Calculations on the reaction Zr-O + NH3 → Zr-NH2 + H-O of one molecule with one Zr-O bond in ZrO2 in non-crystalline form (in the product state for one representative 2.05 Å Zr–O bond, attacked Zr initially coordinated by 7 O, leaving O by 3 Zr at 98° and 140° to that bond) with r2SCAN+rVV10 (remark: a learned potential made the glass; other bonds change too; the attacked bond doesn't fully break) yield a distance between the attacked Zr and the leaving O of 2.21 Å, a d(Zr–N) between the attacked atom and the N from the molecule of 2.39 Å, a distance of the transferred hydrogen atom from the molecule's nitrogen atom of 2.34 Å and a r(leaving O···transferred H) of 0.99 Å.